DFT results

With r²SCAN+rVV10, we obtain for ZrCp(NMe2)3 adsorbed on Si(100)-(2×1), with one H on each dimer atom (undissociated, 0.85 molecules/nm²) a minimum nonbonded N(ads)···H(surf) distance of 2.47 angstrom, a largest change in Zr-C bond length on adsorption of -0.017 angstrom, a largest change in C-H bond length on adsorption of 0.012 angstrom and a largest change in Zr-N bond length on adsorption of 0.011 angstrom.

Calculations on ZrCp(NMe2)3 adsorbed on Si0.5Ge0.5(100)-(2×1), with one H on each dimer atom (undissociated, 0.82 molecules/nm²) with r²SCAN+rVV10 (remark: one random arrangement of the alloy) yield a minimum nonbonded N(ads)···H(surf) distance of 2.37 angstrom and a largest change in Zr-C bond length on adsorption of -0.017 angstrom.